DFT results

DFT (r2SCAN) run on non-crystalline In–Ga–Zn oxide with [In]:[Ga]:[Zn] = 1:3:6, O atom (bonded to 1 Ga and 3 Zn at 1.87 to 2.03 Å), defect-free, quenched sample 8 (remark: such values missed their lab check; a learned potential made the glass) finished: ¹⁷O quadrupole coupling constant (C_Q) = -2.10 MHz, EFG asymmetry parameter η = 0.47
rev-vdW-DF2 run on SiH4 adsorbed on the silicon-terminated (112) face of tetragonal MoSi2 already covered with 8.1 chlorine atoms per square nanometer, 1.24 nm² cell (remark: the surface itself rearranges; the layer has a lower arrangement that the search missed; may include a further rebuilding of the surface) finished: net charge of the adsorbed species by Bader analysis = 0.02 e, work function change upon adsorption, ΔΦ = -0.05 eV, maximum harmonic vibrational wavenumber of the adsorbate = 2189 cm⁻¹
RPBE//rev-vdW-DF2 run on Mo(acac)3* on Mo(110) with 14.3 Al* per nm², 1.75 nm² cell, acac: acetylacetonate (remark: the same calculation in rev-vdW-DF2 missed its lab check on clean surfaces) finished: E_ads (negative if bound) = 0.54 eV
transition-state theory with Eckart tunneling on PBE0-D3(BJ)//ωB97X-D3(BJ) run on the gas-phase protolysis Pt(CH3)(cod)(OH) + H2O → Pt(cod)(OH)2 + CH4, cod: 1,5-cyclooctadiene (remark: the same calculation in ωB97M-V missed its lab check on rates) finished: log10 of the bimolecular rate constant in cm³/(molecule·s) at 100 °C (high-pressure limit) = -35.7, log10 of the bimolecular rate constant in cm³/(molecule·s) at 200 °C (high-pressure limit) = -31.3, log10 of the bimolecular rate constant in cm³/(molecule·s) at 300 °C (high-pressure limit) = -28.3, log10 of the bimolecular rate constant in cm³/(molecule·s) at 400 °C (high-pressure limit) = -26.1
HSE06 ΔSCF on r2SCAN+rVV10 geometries run on clean (110)-oriented GaAs surface, Al atom (in C2H6Al; bonded to 2 C, and to 2 As of the surface) of the adsorbed product of the step AlMe3 → AlMe2* + Me*, coverage 0.74 per nm² (remark: not checked against measurements; the product may have lower forms) finished: Al 2p3/2 core-level shift vs. Al bonded to 3 C in gas-phase Al(CH3)3 = -1.34 eV
rev-vdW-DF2 run on subsurface interstitial F under the Ru(10-10) surface, 1.4 F atoms/nm², most stable site up to 2.15 Å deep (remark: a host atom moved far off its site) finished: maximum host-atom displacement = 1.41 Å, elastic energy of the host crystal = 2.65 eV
DFT-PBEsol run on polar orthorhombic (Pca21) ZrO2 with Nb on 6.25% of the cation sites and N on 3.12% of the anion sites, stress-free, one quasi-random Zr30Nb2O62N2 cell, uniform polarization reversal with the polar and spacer layers swapping roles (remark: not checked against measurements; another path to the same state is lower) finished: energy barrier for polarization reversal = 97.4 meV per formula unit
r2SCAN+rVV10 with HSE06 band edges run on 2H-molybdenum(IV) selenide, K atom occupying a Mo lattice site (K_Mo) (remark: a further charge may be stable) finished: max. stable charge state q = 1 e, lower end of the stable charge-state range = -2 e
DFT (LDA) run on planar-constrained hexagonal h-Zn0.67Mg0.33O doped with In on 12.5% of cation sites and charge-balanced by 6.25% cation vacancies, stress-free, one quasi-random Zn23Mg16In6O48 cell (remark: not checked against measurements) finished: unit-cell parameter a = 3.457 Å, cell parameter c = 4.337 Å
ωB97M-V//ωB97X-D3(BJ) run on gas-phase dissociation VEt3(OH)⁻ → VEt3 + OH⁻ (remark: not checked against measurements) finished: E_diss at 0 K = 4.02 eV
RPBE on r2SCAN geometries run on rhenium (Re) (space group P6_3/mmc), Au diffusing by the vacancy mechanism, on Re's site, paired with a vacancy of Re (remark: the same calculation in r2SCAN missed its lab check on differences between solutes) finished: intrinsic diffusion activation energy (equilibrium vacancies) = 4.64 eV, diffusion activation energy at constant vacancy concentration = 1.51 eV
r2SCAN+rVV10 on rescaled r2SCAN geometries run on Ta4N5 (space group I4/m), carbon trapped by the nitrogen vacancy, the lowest of the inequivalent N sites (remark: not checked against measurements) finished: log₁₀ cv for 50% C trapping at 100 °C (cv in vacancies per host atom) = -62.4, log₁₀ cv for 50% C trapping at 400 °C (cv in vacancies per host atom) = -34.8, log₁₀ cv for 50% C trapping at 800 °C (cv in vacancies per host atom) = -22.0
hybrid DFT (HSE06) run on diamond-cubic germanium, C interstitial defect (C_i), at the measured lattice, charge +1, spin 1/2, about C2v symmetry, nucleus: Ge with 4 Ge at 2.44 to 2.45 Å, 7.31 Å from the atom with the most spin, mean of 4 alike (remark: the isotropic part lacks core polarization) finished: ⁷³Ge A-tensor principal component with the smallest absolute value = -1.06 MHz, ⁷³Ge principal hyperfine coupling constant of intermediate magnitude = -1.11 MHz, ⁷³Ge principal hyperfine coupling constant (largest in magnitude) = -1.77 MHz
HSE06 ΔSCF on r2SCAN geometries run on A-lanthanum sesquioxide, Al atom occupying a La lattice site paired with an Al atom occupying a La lattice site (Al_La–Al_La), charge 0, atom: O with 5 La at 2.44 to 2.86 Å, 3.6 Å from the defect (remark: such values missed their lab check) finished: O 1s XPS chemical shift vs. the equivalent site in the defect-free crystal = -0.25 eV, O 1s BE shift referenced to the mean over O sites in the pristine host = -0.51 eV
ωB97M-V//ωB97X-D3(BJ) run on gas-phase ion-pair formation e⁻ + MoCl5(SMe) → MoCl5⁻ + SMe⁺ (rearranged) + e⁻ (remark: not checked against measurements; far from the other functionals; spin-contaminated) finished: thermodynamic threshold energy at 0 K = 4.18 eV
r2SCAN ΔSCF on r2SCAN+rVV10 geometries run on clean (001) face of TiSi2 in the C54 structure, N atom (in C3H8N; bonded to 2 C, and to Ti of the surface) of reacted Ti(NEtMe)4 (split into C9H24N3Ti (on Si and Ti) and C3H8N (on Ti)), coverage 0.64 per nm² (remark: not checked against measurements; the thin slab distorts; the surface is metastable, as it has a lower form; other products may be lower) finished: core-level N 1s binding-energy shift (relative to N bonded to 2 C and Ti in gaseous Ti(NEtMe)4, after adding the adsorbate-free surface's work function) = -1.35 eV, initial-state part of the N 1s shift (relative to N bonded to 2 C and Ti in gaseous Ti(NEtMe)4, after adding the adsorbate-free surface's work function) = 0.93 eV, final-state (screening) part of the N 1s shift (relative to N bonded to 2 C and Ti in gaseous Ti(NEtMe)4, after adding the adsorbate-free surface's work function) = -2.28 eV